DFT results

formula, space group, functional, result
Sc3HfNi8, R3m, r²SCAN, unscreened plasma energy of the conduction electrons 2.90 eV; lowest of the three principal unscreened plasma energies 2.60 eV; lowest plasmon energy 9.96 eV; localized surface plasmon resonance quality factor −ε_1/ε_2 at 633 nm 0.86; opaque-surface solar absorptance α_sol 34 %; visible transmittance T_vis at a film thickness of 10 nm 22 %
MoBa2N3, Cmce, r²SCAN, unscreened plasma energy of the conduction electrons 2.10 eV; lowest of the three principal unscreened plasma energies 1.10 eV; lowest plasmon energy 10.15 eV; opaque-surface solar absorptance α_sol 70 %; visible transmittance T_vis at a film thickness of 10 nm 80 %; spectral extent of optical hyperbolicity 0.28 eV
Bi3Sn3La2, Pmmm, r²SCAN+rVV10, unscreened plasma energy of the conduction electrons 6.23 eV; lowest of the three principal unscreened plasma energies 5.99 eV; lowest plasmon energy 13.42 eV; localized surface plasmon resonance quality factor −ε_1/ε_2 at 633 nm 0.46; opaque-surface solar absorptance α_sol 27 %; visible transmittance T_vis at a film thickness of 10 nm 20 %
Pd7La, Fm-3m, r²SCAN, unscreened plasma energy of the conduction electrons 3.71 eV; lowest plasmon energy 9.21 eV; localized surface plasmon resonance quality factor −ε_1/ε_2 at 633 nm 0.22; opaque-surface solar absorptance α_sol 41 %; visible transmittance T_vis at a film thickness of 10 nm 34 %; ⟨ε_2^inter⟩ (800–2500 nm) 47
Co2Ta3Hf, Fmm2, r²SCAN, unscreened plasma energy of the conduction electrons 2.83 eV; lowest of the three principal unscreened plasma energies 2.74 eV; lowest plasmon energy 19.92 eV; localized surface plasmon resonance quality factor −ε_1/ε_2 at 633 nm 0.11; opaque-surface solar absorptance α_sol 37 %; visible transmittance T_vis at a film thickness of 10 nm 18 %
In2Cu9Zr, R-3m, r²SCAN, unscreened plasma energy of the conduction electrons 4.11 eV; lowest of the three principal unscreened plasma energies 3.71 eV; lowest plasmon energy 12.79 eV; localized surface plasmon resonance quality factor −ε_1/ε_2 at 633 nm 0.59; opaque-surface solar absorptance α_sol 30 %; visible transmittance T_vis at a film thickness of 10 nm 23 %
Ga2Nb4N, Pbam, r²SCAN, unscreened plasma energy of the conduction electrons 2.94 eV; lowest of the three principal unscreened plasma energies 1.92 eV; lowest plasmon energy 18.52 eV; opaque-surface solar absorptance α_sol 45 %; visible transmittance T_vis at a film thickness of 10 nm 18 %; spectral extent of optical hyperbolicity 0.00 eV
ZnTi2Ge3, Amm2, r²SCAN, unscreened plasma energy of the conduction electrons 4.03 eV; lowest of the three principal unscreened plasma energies 3.20 eV; lowest plasmon energy 17.77 eV; opaque-surface solar absorptance α_sol 45 %; visible transmittance T_vis at a film thickness of 10 nm 19 %; spectral extent of optical hyperbolicity 0.00 eV
Al4GaZn3Ca2, P-4m2, r²SCAN, unscreened plasma energy of the conduction electrons 5.30 eV; lowest of the three principal unscreened plasma energies 4.02 eV; lowest plasmon energy 13.13 eV; opaque-surface solar absorptance α_sol 40 %; visible transmittance T_vis at a film thickness of 10 nm 17 %; spectral extent of optical hyperbolicity 0.00 eV
NiNbB, Cmcm, r²SCAN, unscreened plasma energy of the conduction electrons 3.41 eV; lowest of the three principal unscreened plasma energies 2.34 eV; lowest plasmon energy 20.45 eV; opaque-surface solar absorptance α_sol 42 %; visible transmittance T_vis at a film thickness of 10 nm 18 %; spectral extent of optical hyperbolicity 0.00 eV
GaAg3Sr2Ge4, P-4m2, r²SCAN, unscreened plasma energy of the conduction electrons 4.37 eV; lowest of the three principal unscreened plasma energies 2.06 eV; lowest plasmon energy 12.96 eV; opaque-surface solar absorptance α_sol 43 %; visible transmittance T_vis at a film thickness of 10 nm 26 %; spectral extent of optical hyperbolicity 0.00 eV
Pt15Mg4Y, P4/mmm, r²SCAN, unscreened plasma energy of the conduction electrons 4.83 eV; lowest of the three principal unscreened plasma energies 3.94 eV; localized surface plasmon resonance quality factor −ε_1/ε_2 at 633 nm 0.02; opaque-surface solar absorptance α_sol 33 %; visible transmittance T_vis at a film thickness of 10 nm 15 %; spectral extent of optical hyperbolicity 0.00 eV
Zr4ScTe8, R-3m, r²SCAN+rVV10, unscreened plasma energy of the conduction electrons 3.22 eV; lowest of the three principal unscreened plasma energies 2.11 eV; lowest plasmon energy 17.00 eV; opaque-surface solar absorptance α_sol 61 %; visible transmittance T_vis at a film thickness of 10 nm 56 %; spectral extent of optical hyperbolicity 0.06 eV
Ga7Ag2Pd2, C2/m, r²SCAN, unscreened plasma energy of the conduction electrons 5.35 eV; lowest of the three principal unscreened plasma energies 4.70 eV; lowest plasmon energy 13.20 eV; localized surface plasmon resonance quality factor −ε_1/ε_2 at 633 nm 0.49; opaque-surface solar absorptance α_sol 28 %; visible transmittance T_vis at a film thickness of 10 nm 14 %
InAu12Mg3, P4/mmm, r²SCAN, unscreened plasma energy of the conduction electrons 7.21 eV; lowest of the three principal unscreened plasma energies 6.54 eV; localized surface plasmon resonance quality factor −ε_1/ε_2 at 633 nm 1.4; opaque-surface solar absorptance α_sol 21 %; visible transmittance T_vis at a film thickness of 10 nm 40 %; spectral extent of optical hyperbolicity 0.00 eV
cubic SmH2, -, r²SCAN, unscreened plasma energy of the conduction electrons 4.51 eV; lowest plasmon energy 1.58 eV; interband transition threshold 1.95 eV; energy width of the transparent range above the plasmon 0.37 eV; opaque-surface solar absorptance α_sol 53 %; visible transmittance T_vis at a film thickness of 10 nm 64 %
BiRhY, F-43m, r²SCAN, unscreened plasma energy of the conduction electrons 4.18 eV; lowest plasmon energy 1.27 eV; energy width of the transparent range above the plasmon 0.00 eV; opaque-surface solar absorptance α_sol 57 %; visible transmittance T_vis at a film thickness of 10 nm 41 %; ⟨ε_2^inter⟩ (800–2500 nm) 5.3
Ir6SrSiAs3, P-6m2, r²SCAN, unscreened plasma energy of the conduction electrons 3.00 eV; lowest of the three principal unscreened plasma energies 2.42 eV; lowest plasmon energy 21.29 eV; opaque-surface solar absorptance α_sol 49 %; visible transmittance T_vis at a film thickness of 10 nm 20 %; spectral extent of optical hyperbolicity 0.00 eV
AuNiLa, P21/c, r²SCAN, unscreened plasma energy of the conduction electrons 2.83 eV; lowest of the three principal unscreened plasma energies 2.53 eV; lowest plasmon energy 11.47 eV; localized surface plasmon resonance quality factor −ε_1/ε_2 at 633 nm 0.02; opaque-surface solar absorptance α_sol 43 %; visible transmittance T_vis at a film thickness of 10 nm 23 %
Sc3Pt3Al8, C2/m, r²SCAN, unscreened plasma energy of the conduction electrons 3.21 eV; lowest of the three principal unscreened plasma energies 2.66 eV; lowest plasmon energy 16.60 eV; localized surface plasmon resonance quality factor −ε_1/ε_2 at 633 nm 0.03; opaque-surface solar absorptance α_sol 43 %; visible transmittance T_vis at a film thickness of 10 nm 25 %
Ag2Zn3, I4/mmm, r²SCAN, unscreened plasma energy of the conduction electrons 8.90 eV; lowest of the three principal unscreened plasma energies 8.72 eV; lowest plasmon energy 10.08 eV; localized surface plasmon resonance quality factor −ε_1/ε_2 at 633 nm 0.80; opaque-surface solar absorptance α_sol 20 %; visible transmittance T_vis at a film thickness of 10 nm 21 %
Zn2AgPt, Fm-3m, r²SCAN, unscreened plasma energy of the conduction electrons 8.53 eV; lowest plasmon energy 12.38 eV; localized surface plasmon resonance quality factor −ε_1/ε_2 at 633 nm 5.1; opaque-surface solar absorptance α_sol 17 %; visible transmittance T_vis at a film thickness of 10 nm 57 %; ⟨ε_2^inter⟩ (800–2500 nm) 22
Ir3Co3Mo2, P-6m2, r²SCAN, unscreened plasma energy of the conduction electrons 3.57 eV; lowest of the three principal unscreened plasma energies 3.42 eV; opaque-surface solar absorptance α_sol 35 %; visible transmittance T_vis at a film thickness of 10 nm 7 %; spectral extent of optical hyperbolicity 0.00 eV; ⟨ε_2^inter⟩ (800–2500 nm) 53
In3Ga8Sn, R3m, r²SCAN, unscreened plasma energy of the conduction electrons 8.71 eV; lowest of the three principal unscreened plasma energies 7.60 eV; lowest plasmon energy 12.66 eV; localized surface plasmon resonance quality factor −ε_1/ε_2 at 633 nm 3.1; opaque-surface solar absorptance α_sol 8 %; visible transmittance T_vis at a film thickness of 10 nm 10 %
Nb2TaO6, P42/mnm, r²SCAN, unscreened plasma energy of the conduction electrons 2.19 eV; lowest of the three principal unscreened plasma energies 1.04 eV; lowest plasmon energy 1.25 eV; energy width of the transparent range above the plasmon 0.36 eV; opaque-surface solar absorptance α_sol 68 %; visible transmittance T_vis at a film thickness of 10 nm 67 %
Ti2PdC, R3m, r²SCAN, unscreened plasma energy of the conduction electrons 3.57 eV; lowest of the three principal unscreened plasma energies 2.78 eV; lowest plasmon energy 10.96 eV; opaque-surface solar absorptance α_sol 47 %; visible transmittance T_vis at a film thickness of 10 nm 32 %; spectral extent of optical hyperbolicity 0.00 eV
Pt3Fe2Nb, P4/mmm, r²SCAN, unscreened plasma energy of the conduction electrons 4.93 eV; lowest of the three principal unscreened plasma energies 2.35 eV; localized surface plasmon resonance quality factor −ε_1/ε_2 at 633 nm 0.20; opaque-surface solar absorptance α_sol 35 %; visible transmittance T_vis at a film thickness of 10 nm 16 %; spectral extent of optical hyperbolicity 0.00 eV
Ca3Au9Al2, Immm, r²SCAN, unscreened plasma energy of the conduction electrons 4.93 eV; lowest of the three principal unscreened plasma energies 4.28 eV; localized surface plasmon resonance quality factor −ε_1/ε_2 at 633 nm 0.83; opaque-surface solar absorptance α_sol 29 %; visible transmittance T_vis at a film thickness of 10 nm 32 %; spectral extent of optical hyperbolicity 0.00 eV
Ga2La3Si4, C2/m, r²SCAN, unscreened plasma energy of the conduction electrons 3.97 eV; lowest of the three principal unscreened plasma energies 3.27 eV; lowest plasmon energy 13.61 eV; localized surface plasmon resonance quality factor −ε_1/ε_2 at 633 nm 0.11; opaque-surface solar absorptance α_sol 44 %; visible transmittance T_vis at a film thickness of 10 nm 30 %
ZrMgY2N, P4/mmm, r²SCAN, unscreened plasma energy of the conduction electrons 3.30 eV; lowest of the three principal unscreened plasma energies 3.24 eV; lowest plasmon energy 11.94 eV; opaque-surface solar absorptance α_sol 52 %; visible transmittance T_vis at a film thickness of 10 nm 28 %; spectral extent of optical hyperbolicity 0.00 eV
Pt4Sc5Ge6, Immm, r²SCAN, unscreened plasma energy of the conduction electrons 2.23 eV; lowest of the three principal unscreened plasma energies 1.59 eV; lowest plasmon energy 17.17 eV; opaque-surface solar absorptance α_sol 51 %; visible transmittance T_vis at a film thickness of 10 nm 22 %; spectral extent of optical hyperbolicity 0.00 eV
Rh7Tm4Ge6, Im-3m, r²SCAN, unscreened plasma energy of the conduction electrons 2.87 eV; lowest plasmon energy 17.14 eV; opaque-surface solar absorptance α_sol 48 %; visible transmittance T_vis at a film thickness of 10 nm 18 %; ⟨ε_2^inter⟩ (800–2500 nm) 23